First-principles data

When CuHg2S2I (space group Cmc21) is calculated with r²SCAN+rVV10, the magnetic moment per atom is 0.00 μB per atom.

We ran r²SCAN+rVV10 on Sc4LiSe5 (space group R-3m, no. 166) and found that its magnetic moment per atom is 0.00 μB per atom.

When NaLiBaZn (space group P4mm) is calculated with r²SCAN, the magnetic moment per atom is 0.00 μB per atom.

We ran r²SCAN+rVV10 on Ba2TeI2 (space group R-3m, no. 166) and found that its magnetic moment per atom is 0.00 μB per atom.

We ran r²SCAN+rVV10 on SnBrF (space group P21) and found that its magnetic moment per atom is 0.00 μB per atom.

We ran r²SCAN on La2O2Te (space group P-3m1, no. 164) and found that its magnetic moment per atom is 0.00 μB per atom.

When Y14Al19B6 (space group P-3m1) is calculated with r²SCAN, the magnetic moment per atom is 0.00 μB per atom.

We ran r²SCAN+rVV10 on SnHPO3·H2O (space group P1, no. 1) and found that its magnetic moment per atom is 0.00 μB per atom.

We ran r²SCAN on ZrVO7P (space group R-3, no. 148) and found that its magnetic moment per atom is 0.00 μB per atom.

We ran r²SCAN+rVV10 on K4SnO4 (space group P-1) and found that its magnetic moment per atom is 0.00 μB per atom.

We ran r²SCAN+rVV10 on IrSrSi (space group P4/nmm, no. 129) and found that its magnetic moment per atom is 0.00 μB per atom.

We ran r²SCAN on Rh2La3P (space group Cmmm, no. 65) and found that its magnetic moment per atom is 0.00 μB per atom.

When Be2Rh3La (space group P6/mmm, no. 191) is calculated with r²SCAN, the magnetic moment per atom is 0.00 μB per atom.

We ran r²SCAN on CdBeS4C4N4 (space group P2_1, no. 4) and found that its magnetic moment per atom is 0.00 μB per atom.

We ran r²SCAN on Ir2Cr2C (space group R-3m, no. 166) and found that its magnetic moment per atom is 0.00 μB per atom.

When FeSbS (space group P2_1/c, no. 14) is calculated with r²SCAN, the magnetic moment per atom is 0.00 μB per atom.

When AgLi3B4 (space group P-6m2, no. 187) is calculated with r²SCAN+rVV10, the magnetic moment per atom is 0.00 μB per atom.

We ran r²SCAN on BaTeO3 (space group R3c, no. 161) and found that its magnetic moment per atom is 0.00 μB per atom.

We ran r²SCAN+rVV10 on Li2LaInTe4 (space group I-42m) and found that its magnetic moment per atom is 0.00 μB per atom.

We ran r²SCAN on matlockite (PbClF) and found that its magnetic moment per atom is 0.00 μB per atom.

When Ni3H5 (space group R-3m, no. 166) is calculated with r²SCAN, the magnetic moment per atom is 0.00 μB per atom.

We ran optB86b-vdW on K4OBr2 (space group I4/mmm, no. 139) and found that its magnetic moment per atom is 0.00 μB per atom.

We ran r²SCAN+rVV10 on TeO2 (space group Pma2, no. 28) and found that its magnetic moment per atom is 0.00 μB per atom.

When Al2IrRh (space group Fm-3m, no. 225) is calculated with GGA-PBEsol, the magnetic moment per atom is 0.00 μB per atom.